r2SCAN run on monoclinic (P21/c) ZrO2 with Y on 6.25% of the cation sites and Cl on 3.12% of the anion sites, stress-free, one quasi-random Zr30Y2O62Cl2 cell (remark: not checked against measurements) finished: E − E_Pca2_1 = -53.4 meV per formula unit
HSE06 on r2SCAN+rVV10 geometries run on Hf₀.₅Zr₀.₅O₂ in the orthorhombic Pbcn structure with 3.12% Zn and 3.12% W substitution on the cation sublattice, σ = 0, single SQS configuration, Hf₁₅Zr₁₅ZnWO₆₄ (remark: not checked against measurements) finished: E − E_Pca2_1 = 2.5 meV per formula unit
r2SCAN+rVV10 run on antipolar orthorhombic (Pbca) ZrO2 with S on 6.25% of the anion sites, fully relaxed Zr₃₂O₆₀S₄ supercell (remark: not checked against measurements) finished: E − E_Pca2_1 = -26.7 meV per formula unit
HSE06 on r2SCAN+rVV10 geometries run on monoclinic ZrO₂, space group P21/c, with Ba on 6.25% and Nb on 12.5% of cation sites, σ = 0, single SQS configuration, Zr₂₆Nb₄Ba₂O₆₄ (remark: not checked against measurements) finished: E − E_Pca2_1 = -70.3 meV per formula unit
r2SCAN+rVV10 run on gallium-doped Hf₀.₂₅Zr₀.₇₅O₂, antipolar orthorhombic phase (Pbca), 6.25% of cation sites doped, 1.56% of oxygen sites vacant as compensation, σ = 0, single SQS configuration, Zr₂₃Hf₇Ga₂O₆₃ (remark: not checked against measurements) finished: E − E_Pca2_1 = 0.8 meV per formula unit
r2SCAN+rVV10 run on antipolar orthorhombic (Pbca) Hf0.5Zr0.5O2 with Tm on 18.8% of the cation sites and compensating vacancies on 4.69% of the O sites, stress-free, one quasi-random Hf13Zr13Tm6O61 cell (remark: not checked against measurements; the polar phase is strongly distorted; a more distorted form of the stress-free antipolar phase is lower) finished: E − E_Pca2_1 = -3.0 meV per formula unit
r2SCAN run on antipolar orthorhombic (Pbca) Hf₀.₅Zr₀.₅O₂ co-doped with 6.25 cat.% Al and 3.12 cat.% W, σ = 0, single SQS configuration, Zr₁₅Hf₁₄Al₂WO₆₄ (remark: not checked against measurements) finished: E − E_Pca2_1 = 9.3 meV per formula unit
PBEsol run on monoclinic HfO₂, space group P21/c, with Ca on 6.25% and Ta on 12.5% of cation sites, σ = 0, single SQS configuration, Hf₂₆Ta₄Ca₂O₆₄ (remark: not checked against measurements) finished: E − E_Pca2_1 = -73.3 meV per formula unit
r2SCAN run on antipolar orthorhombic (Pbca) HfO2 with S on 1.56% of the anion sites, fully relaxed Hf₃₂O₆₃S supercell (remark: not checked against measurements) finished: E − E_Pca2_1 = -18.1 meV per formula unit
LDA run on (La, Y)-codoped HfO₂ in the antipolar Pbca structure (3.12% and 3.12% cation substitution, respectively, with compensating vacancies at 1.56% of O sites), σ = 0, single SQS configuration, Hf₃₀LaYO₆₃ (remark: not checked against measurements) finished: E − E_Pca2_1 = -16.4 meV per formula unit
r2SCAN+rVV10 run on non-polar orthorhombic (Pbcn) HfO2 with Gd on 12.5% of the cation sites and F on 6.25% of the anion sites, stress-free, one quasi-random Hf28Gd4O60F4 cell (remark: not checked against measurements) finished: E − E_Pca2_1 = 62.6 meV per formula unit
LDA run on silicon-doped Hf₀.₇₅Zr₀.₂₅O₂, antipolar orthorhombic phase (Pbca), dopant concentration 6.25% of cation sites, σ = 0, single SQS configuration, Hf₂₃Zr₇Si₂O₆₄ (remark: not checked against measurements) finished: E − E_Pca2_1 = 7.5 meV per formula unit
PBEsol run on Y/P co-doped tetragonal Hf₀.₅Zr₀.₅O₂ (P42/nmc) with 3.12% Y and 3.12% P on the cation sites, σ = 0, single SQS configuration, Hf₁₅Zr₁₅YPO₆₄ (remark: the same calculation in r2SCAN+rVV10 missed its lab check) finished: E − E_Pca2_1 = -24.1 meV per formula unit
PBEsol run on non-polar orthorhombic (Pbcn) HfO2 with Mg on 6.25% of the cation sites and W on 6.25% of the cation sites, stress-free, one quasi-random Hf28Mg2W2O64 cell (remark: not checked against measurements) finished: E − E_Pca2_1 = 35.2 meV per formula unit
PBEsol run on Sr/Nb co-doped tetragonal ZrO₂ (P42/nmc) with 3.12% Sr and 6.25% Nb on the cation sites, σ = 0, single SQS configuration, Zr₂₉Nb₂SrO₆₄ (remark: the same calculation in r2SCAN+rVV10 missed its lab check) finished: E − E_Pca2_1 = 5.3 meV per formula unit
r2SCAN run on Sc/V co-doped tetragonal ZrO₂ (P42/nmc) with 6.25% Sc and 6.25% V on the cation sites, σ = 0, single SQS configuration, Zr₂₈Sc₂V₂O₆₄ (remark: the same calculation in r2SCAN+rVV10 missed its lab check) finished: E − E_Pca2_1 = -15.9 meV per formula unit
HSE06 on r2SCAN+rVV10 geometries run on antipolar orthorhombic (Pbca) Hf0.75Zr0.25O2 with uncompensated vacancies on 6.25% of the O sites, stress-free, one quasi-random Hf24Zr8O60 cell (remark: not checked against measurements) finished: E − E_Pca2_1 = -13.9 meV per formula unit
HSE06 on r2SCAN+rVV10 geometries run on monoclinic P21/c Hf₀.₅Zr₀.₅O₂ with 12.5% cation-site Ho doping and 3.12% of O sites vacant for charge compensation, σ = 0, single SQS configuration, Hf₁₄Zr₁₄Ho₄O₆₂ (remark: not checked against measurements) finished: E − E_Pca2_1 = -39.4 meV per formula unit
PBEsol run on Hf₀.₅Zr₀.₅O₂ in the orthorhombic Pbcn structure with 6.25% Mg and 12.5% Ta substitution on the cation sublattice, σ = 0, single SQS configuration, Hf₁₃Zr₁₃Ta₄Mg₂O₆₄ (remark: not checked against measurements) finished: E − E_Pca2_1 = 56.6 meV per formula unit
r2SCAN+rVV10 run on antipolar orthorhombic (Pbca) ZrO₂ co-doped with 3.12 cat.% Ba and 6.25 cat.% Nb, σ = 0, single SQS configuration, Zr₂₉Nb₂BaO₆₄ (remark: not checked against measurements) finished: E − E_Pca2_1 = -15.5 meV per formula unit
r2SCAN run on tetragonal (P42/nmc) Hf0.5Zr0.5O2 with Gd on 12.5% of the cation sites and F on 6.25% of the anion sites, stress-free, one quasi-random Hf14Zr14Gd4O60F4 cell (remark: the same calculation in r2SCAN+rVV10 missed its lab check) finished: E − E_Pca2_1 = 33.6 meV per formula unit
r2SCAN run on magnesium-doped Hf₀.₇₅Zr₀.₂₅O₂, antipolar orthorhombic phase (Pbca), 3.12% of cation sites doped, 1.56% of oxygen sites vacant as compensation, σ = 0, single SQS configuration, Hf₂₃Zr₈MgO₆₃ (remark: not checked against measurements) finished: E − E_Pca2_1 = -14.3 meV per formula unit
r2SCAN+rVV10 run on tetragonal (P42/nmc) Hf₀.₅Zr₀.₅O₂:Tm with Tm at a cation-site fraction of 6.25% and compensating V_O at an O-site fraction of 1.56%, σ = 0, single SQS configuration, Hf₁₅Zr₁₅Tm₂O₆₃ (remark: this method missed its lab check) finished: E − E_Pca2_1 = 20.5 meV per formula unit
PBEsol run on non-polar orthorhombic (Pbcn) Hf0.5Zr0.5O2 with S on 1.56% of the anion sites, σ = 0, single SQS configuration, Hf₁₆Zr₁₆O₆₃S (remark: not checked against measurements) finished: E − E_Pca2_1 = 67.8 meV per formula unit